Simulation summary

We ran DFT-PBEsol on a thin (311)-oriented layer of AuGe2 (around 8 angstroms thick, outermost germanium swapped out for indium) and found that its E_vac − EF is 4.25 eV.
We ran DFT-PBEsol on orthorhombic TaGe2 (001) (Fddd, No. 70) (8.9 Å thick layer) and found that its DOS near EF (about ±0.2 eV) is 0.835 states/eV per atom.
We ran optB88-vdW on orthorhombic IrCu2Al3 (Cmmm, No. 65) and found that its DOS near EF (about ±0.2 eV) is 0.248 states/eV per atom.
When monoclinic ordered W0.5Mo0.5Ni2 (100) (C2/m, No. 12) (11.4 Å thick layer) is calculated with DFT-PBEsol, the average nearest-neighbor distance is 2.511 angstrom, the extent of the slab's atomic coordinates along the surface normal is 10.03 angstrom and the shortest interatomic distance is 2.488 angstrom.
When monoclinic PdSeS (P21/c, No. 14) is calculated with r²SCAN+rVV10, the unit-cell parameter a is 5.596 angstrom, the cell parameter along the b axis is 5.706 angstrom and the c-axis length is 7.728 angstrom.
When rhombohedral CdZnSn2O6 (R3, No. 146) is calculated with DFT (LDA), the unit-cell parameter a is 5.371 angstrom and the c-axis length is 14.21 angstrom.
We ran r²SCANh on trigonal Mg2Zn2S3Se (11-20) (P3m1, No. 156) (5.9 Å thick layer) and found that its E_vac − E_CBM is 2.75 eV.
We ran DFT (LDA) on α-PbF2 (Pnma, No. 62) and found that its theoretical maximum bandgap in the neighbourhood of the Fermi energy is 4.201 eV and its theoretical ε(lowest unoccupied) − ε(highest occupied) is 4.201 eV. Experiment gives PbF2 (cubic, Fm-3m) a band gap of 5.0 eV.
We ran DFT (LDA) on an isolated sheet of tetragonal AuBr (P42/ncm, No. 138) (3 layers thick) and found that its ionisation energy is 5.53 eV.
When trigonal Ta3NbV2N6 (P3, No. 143) is calculated with PET-OMAD-S (machine-learned potential), the B0 is 296 GPa.
When tetragonal TlGaSe2 (I4/mcm, No. 140) is calculated with DFT-r2SCAN, the theoretical bandgap energy is 0.85 eV. Measurements on TlGaSe2 (C2/c) find a band gap of 1.93 eV.
When the (11-20) surface of HfZrCN (R3m) (8.2 Å film) is calculated with DFT-r2SCAN, the DOS near EF (about ±0.2 eV) is 0.252 states/eV per atom.
When tetragonal LaPd2Sb2 (100) (P4/nmm, No. 129) (4.6 Å thick layer) is calculated with r²SCAN+rVV10, the E_vac − EF is 4.37 eV.
When the (010) surface of PtNiCu2 (Cm) (5.3 Å film) is calculated with BLYP (remark: doubtful), the spin polarization near the Fermi level is -67.40 %.
We ran DFT-PBE on an isolated sheet of monoclinic Sn2Ge2SSe3 (Pm, No. 6) (2 layers thick) and found that its me* is 0.25 m0.
When rhombohedral Al2AsBi (11-20) (R3m, No. 160) (4.2 Å thick layer) is calculated with MACE-MPA-0 (machine-learned potential), the surface energy σ is 0.39 J/m^2.
When monoclinic ZrVSe4 (010) (Pc, No. 7) (12.6 Å thick layer) is calculated with DFT-PBEsol, the E_vac − EF is 5.24 eV.
We ran rev-vdW-DF2 on an isolated sheet of tetragonal CuSnO2 (P4mm, No. 99) (2 layers thick) and found that its average nearest-neighbor distance is 2.021 angstrom, its vertical distance between the top and bottom atoms is 6.049 angstrom and its mean interlayer distance is 4.478 angstrom.
We ran DFT-PBEsol on Al4InAs3Sb2 (Cm) and found that its energy relative to the composition-weighted average of In5As3Sb2 and Al5As3Sb2 in their Cm forms is 8.558 meV/atom and its directionally averaged hole effective mass (harmonic mean) is 0.165 m0.
We ran DFT-PBE on Pt substituting for Cu in SrCaCu2Sb2 (P-3m1) (1 in 8) and found that its substitutional energy is -0.83 eV.
When zinc-blende SnC is calculated with vdW-DF-cx, the B0 is 115 GPa.
When tetragonal HfZrZn (110) (I4mm, No. 107) (9.1 Å thick layer) is calculated with DFT-PBEsol, the average nearest-neighbor distance is 2.806 angstrom, the extent of the slab's atomic coordinates along the surface normal is 7.011 angstrom and the shortest interatomic distance is 2.761 angstrom.
We ran DFT-PBEsol on chalcopyrite MgGeP2 (110) (8.2 Å thick layer) (remark: doubtful: it includes the strain energy of another functional's geometry) and found that its surface energy σ is 0.79 J/m^2.
When trigonal AlBN2 (11-20) (P3m1, No. 156) (5.7 Å thick layer) is calculated with DFT (LDA), the ionisation energy is 5.35 eV.